{"formula": "Ce3Sn5", "sg": "Cmcm", "xc": "r²SCAN", "(ρλ)_max (worst transport axis) [×10⁻¹⁶ Ω m²]": 34.5, "spin polarisation of the current [%]": -20}
{"formula": "CaCu2Si2", "sg": "P4/nmm, tetragonal", "xc": "r²SCAN", "(ρλ)_max (worst transport axis) [×10⁻¹⁶ Ω m²]": 14.8}
{"formula": "Zr6Bi2P", "sg": "P-62m, hexagonal", "xc": "r²SCAN", "(ρλ)_max (worst transport axis) [×10⁻¹⁶ Ω m²]": 35.3}
{"formula": "Pd3Ag2Zn", "sg": "Cmmm, orthorhombic", "xc": "r²SCAN", "(ρλ)_max (worst transport axis) [×10⁻¹⁶ Ω m²]": 16.4}
{"formula": "La3Pd4Sb4", "sg": "Immm, orthorhombic", "xc": "r²SCAN", "(ρλ)_max (worst transport axis) [×10⁻¹⁶ Ω m²]": 82.4}
{"formula": "La5CoAg2", "sg": "Pbam, orthorhombic", "xc": "r²SCAN", "(ρλ)_max (worst transport axis) [×10⁻¹⁶ Ω m²]": 36.0, "spin polarisation of the current [%]": 5}
{"formula": "CaBe2Ge2-type LaIr2Si2", "xc": "r²SCAN", "(ρλ)_max (worst transport axis) [×10⁻¹⁶ Ω m²]": 34.3}
{"formula": "Y5BiTe4", "sg": "Immm", "xc": "r2SCAN+rVV10", "(ρλ)_max (worst transport axis) [×10⁻¹⁶ Ω m²]": 19.0}
{"formula": "La2CoRhGe4", "sg": "Amm2, orthorhombic", "xc": "r²SCAN", "(ρλ)_max (worst transport axis) [×10⁻¹⁶ Ω m²]": 59.2}
{"formula": "Sr2Au3Sn4Bi", "sg": "P-4m2, tetragonal", "xc": "r²SCAN", "(ρλ)_max (worst transport axis) [×10⁻¹⁶ Ω m²]": 76.6}
{"formula": "Hf3Zr2Ni2", "sg": "C2/m, monoclinic", "xc": "r²SCAN", "(ρλ)_max (worst transport axis) [×10⁻¹⁶ Ω m²]": 25.8}
{"formula": "Y6C2O", "sg": "C2/m, monoclinic", "xc": "r2SCAN+rVV10", "(ρλ)_max (worst transport axis) [×10⁻¹⁶ Ω m²]": 76.9}
{"formula": "BaRhPt", "sg": "Imma, orthorhombic", "xc": "r²SCAN", "(ρλ)_max (worst transport axis) [×10⁻¹⁶ Ω m²]": 17.8}
{"formula": "Sc5CoIn4", "sg": "P4/mmm, tetragonal", "xc": "r²SCAN", "(ρλ)_max (worst transport axis) [×10⁻¹⁶ Ω m²]": 38.8, "spin polarisation of the current [%]": -41}
{"formula": "ScRuIrGa", "sg": "Pmmm, orthorhombic", "xc": "r²SCAN", "(ρλ)_max (worst transport axis) [×10⁻¹⁶ Ω m²]": 12.7}
{"formula": "Nb8Ge", "sg": "Fmmm, orthorhombic", "xc": "r²SCAN", "(ρλ)_max (worst transport axis) [×10⁻¹⁶ Ω m²]": 19.6}